Task: estimate the r2SCAN+rVV10 result for ordered Hg0.25Zn0.75O (C2/c, #15).
Answer: magnetic moment 0.00 μB per atom

Task: estimate the r2SCAN+D4 result for Hg2SbF7 (P2/m, #10).
Answer: formation energy -2.06 eV per atom

Q: What does r2SCAN+rVV10 give for NaLiIn2 (P4/mmm)?
A: The formation energy is -0.20 eV per atom.

Q: What does r2SCAN+rVV10 give for AgBaAsSe6 (R3, #146)?
A: The magnetic moment is 0.00 μB per atom.

Task: estimate the r²SCAN result for CaMg4Pb2Ge (R-3m).
Answer: formation energy -0.28 eV per atom

Q: What does GGA-PBEsol give for LiSrH2Br (P4/nmm)?
A: The strongest infrared line is 631 cm⁻¹, the strength of the strongest infrared line is 2302 km/mol per formula unit, the strength per volume of all the infrared lines is 63.49 km/mol per Å³, the share of the strongest infrared line in the strength of all is 40 % and the highest vibration at Γ, without the longitudinal shift is 1017 cm⁻¹.

Q: What does r²SCAN give for Ta3HfC4 (R-3m, #166)?
A: The formation energy is -0.81 eV per atom.

Task: estimate the r²SCAN result for Nb5PbSe8 (C2/m, #12).
Answer: volume 21.1 Å³ per atom

Q: What does G0W0 with spin-orbit coupling give for CdBrF (P4/nmm, #129)?
A: The calculated band gap is 3.76 eV.

Task: estimate the GGA-PBEsol result for CuSrSi (P63/mmc, #194).
Answer: phonon-limited resistivity at 300 K along the best direction 16.05 μΩ cm, ratio of the highest to the lowest resistivity by direction 20.40, phonon-limited resistivity at 77 K by Ziman's formula 3.59 μΩ cm, rise of the phonon-limited resistivity with temperature at 300 K 0.37 % per K, Drude lifetime of the electrons at 300 K 8.9 fs and plasma energy in PBEsol 4.84 eV

Task: estimate the HSE06 result for Li2NaSb (Imm2, #44).
Answer: calculated band gap 1.18 eV

Task: estimate the GGA-PBEsol result for MgZrN2 (R-3m).
Answer: density 5.26 g/cm³